First-principles data

[G₀W₀@r2SCAN] zincblende aluminium phosphide [F-43m, #216], start: r²SCAN: smallest vertical quasi-particle gap at the G₀W₀ level with an r²SCAN reference = 4.50 eV, Eg,dir − Eg (G0W0 on r2SCAN) = 1.77 eV [measured: smallest direct gap = 3.63 eV (zincblende, 4 K, optical)]
[G₀W₀@r2SCAN] α-Hg3S2Cl2 [I213], start: r²SCAN: smallest vertical quasi-particle gap at the G₀W₀ level with an r²SCAN reference = 3.59 eV, Eg,dir − Eg (G0W0 on r2SCAN) = 0.00 eV [measured: optical gap = 3.2 eV]
[G₀W₀@r2SCAN] tetragonal TlInSe2 [I4/mcm], start: r²SCAN: smallest vertical quasi-particle gap at the G₀W₀ level with an r²SCAN reference = 1.55 eV, Eg,dir − Eg (G0W0 on r2SCAN) = 0.00 eV [measured: smallest direct gap = 1.36 eV (TlSe type, single crystal, forbidden direct transition fit, optical absorption)]
[G₀W₀@r2SCAN] Ba2Be3B2O8 [R32]: smallest vertical quasi-particle gap at the G₀W₀ level with an r²SCAN reference = 7.35 eV, Eg,dir − Eg (G0W0 on r2SCAN) = 0.04 eV
[G₀W₀@r2SCAN] lithium indium oxide (LiInO2) [I41/amd, #141], start: r²SCAN: smallest vertical quasi-particle gap at the G₀W₀ level with an r²SCAN reference = 4.57 eV, Eg,dir − Eg (G0W0 on r2SCAN) = 0.65 eV
[G₀W₀@r2SCAN] AgFSSr [P4/nmm, #129]: smallest vertical quasi-particle gap at the G₀W₀ level with an r²SCAN reference = 2.66 eV, Eg,dir − Eg (G0W0 on r2SCAN) = 0.00 eV
[G₀W₀@r2SCAN] NaInO2 [I41/amd], start: r²SCAN: smallest vertical quasi-particle gap at the G₀W₀ level with an r²SCAN reference = 4.01 eV, Eg,dir − Eg (G0W0 on r2SCAN) = 0.40 eV [measured: NaInO2 (R-3m): band gap = 3.9 eV (powder)]
[G₀W₀@r2SCAN] Na2Y(CO3)2(OH) [C2/c, #15]: smallest vertical quasi-particle gap at the G₀W₀ level with an r²SCAN reference = 8.53 eV, Eg,dir − Eg (G0W0 on r2SCAN) = 0.06 eV